Calculated properties

Q: What does r2SCAN meta-GGA give for tetragonal Al2MgSe4 (space group I-42m, #121) (+3% biaxial strain in the (001) plane)?
A: The strain perpendicular to the (001) plane is -2.923 %.

Task: estimate the HSE06 hybrid DFT result for La2FeAlO6 (space group I4/m) (-1.5% biaxial strain in the (001) plane) (remark: not the ground state).
Answer: strain perpendicular to the (001) plane 1.193 %

Task: estimate the r2SCAN meta-GGA result for tetragonal Al3P2Sb (space group I-4m2, #119) (-1% biaxial strain in the (001) plane).
Answer: strain perpendicular to the (001) plane 0.976 %

Q: What does r2SCAN meta-GGA give for n = 3 Ruddlesden–Popper O10Sr4Ti3 (-1% biaxial strain in the (001) plane)?
A: The strain perpendicular to the (001) plane is 0.672 %.

Task: estimate the r2SCAN meta-GGA result for tetragonal NOTa (space group I41md, #109) (+1.5% biaxial strain in the (001) plane).
Answer: strain perpendicular to the (001) plane -2.017 %

Q: What does r2SCAN meta-GGA give for tetragonal Ca4FeN2NiPt2 (space group I4/mmm, #139) (+0.8% biaxial strain in the (001) plane)?
A: The strain perpendicular to the (001) plane is -0.259 %.

Q: What does r2SCAN meta-GGA give for tetragonal CuHfZr2 (space group P4/mmm, #123) (+1.6% biaxial strain in the (001) plane)?
A: The strain perpendicular to the (001) plane is -1.894 %.

Task: estimate the r2SCAN meta-GGA result for HfPd6Zn (space group P4/mmm) (-0.75% biaxial strain in the (001) plane).
Answer: strain perpendicular to the (001) plane 1.128 %

Task: estimate the r2SCAN meta-GGA result for tetragonal AgZn2Zr3 (space group P4/mmm, #123) (-0.8% biaxial strain in the (001) plane).
Answer: strain perpendicular to the (001) plane 1.264 %

Task: estimate the r2SCAN meta-GGA result for tetragonal AsGa2InP2 (space group I-4m2, #119) (+3.6% biaxial strain in the (001) plane).
Answer: strain perpendicular to the (001) plane -3.419 %

Q: What does r2SCAN meta-GGA give for tetragonal Hf3Si2 (space group P4/mbm, #127) (-0.5% biaxial strain in the (001) plane)?
A: The strain perpendicular to the (001) plane is 0.431 %.

Q: What does r2SCAN meta-GGA give for tetragonal CuPt4 (space group I4/m, #87) (-0.8% biaxial strain in the (001) plane)?
A: The strain perpendicular to the (001) plane is 1.215 %.

Q: What does r2SCAN meta-GGA give for InAl2N3 (space group I-4m2) (-0.5% biaxial strain in the (001) plane)?
A: The strain perpendicular to the (001) plane is 0.587 %.

Q: What does r2SCAN meta-GGA give for Au3AsTe4 (space group I-42m) (+0.75% biaxial strain in the (001) plane)?
A: The strain perpendicular to the (001) plane is -1.204 %.

Task: estimate the r2SCAN meta-GGA result for tetragonal Cl2CuK (space group I-42d, #122) (-0.75% biaxial strain in the (001) plane).
Answer: strain perpendicular to the (001) plane 1.244 %

Task: estimate the r2SCAN meta-GGA result for tetragonal PdPt3 (space group I4/mmm, #139) (-1.5% biaxial strain in the (001) plane).
Answer: strain perpendicular to the (001) plane 2.195 %

Q: What does r2SCAN meta-GGA give for KAuC2 (space group P42/mmc) (+2.4% biaxial strain in the (001) plane)?
A: The strain perpendicular to the (001) plane is -1.651 %.

Q: What does r2SCAN meta-GGA give for tetragonal HgNbRh2 (space group I4/mmm, #139) (+2% biaxial strain in the (001) plane)?
A: The strain perpendicular to the (001) plane is -2.463 %.

Q: What does r2SCAN meta-GGA give for tetragonal InV2 (space group I4/mmm, #139) (-2% biaxial strain in the (001) plane)?
A: The strain perpendicular to the (001) plane is 1.817 %.

Task: estimate the r2SCAN meta-GGA result for tetragonal CoMo (space group P4/mmm, #123) (+1% biaxial strain in the (001) plane).
Answer: strain perpendicular to the (001) plane -0.841 %

Q: What does r²SCAN+rVV10 give for Cu2CrS4 (space group P-42m) (-1% biaxial strain in the (001) plane)?
A: The strain perpendicular to the (001) plane is 0.547 %.

Task: estimate the r2SCAN meta-GGA result for YScIn2N4 (space group I-4m2) (+1.5% biaxial strain in the (001) plane).
Answer: strain perpendicular to the (001) plane -1.207 %

Q: What does HSE06 hybrid DFT give for tetragonal CoKO2 (space group P4/nmm, #129) (-1% biaxial strain in the (001) plane) (remark: not the ground state)?
A: The strain perpendicular to the (001) plane is 0.918 %.

Q: What does r2SCAN meta-GGA give for orthorhombic Co6Sc3TiZr2 (space group Cmmm, #65) (+2.4% biaxial strain in the (001) plane) (remark: doubtful: two programs disagree under PBEsol)?
A: The strain perpendicular to the (001) plane is -1.284 %.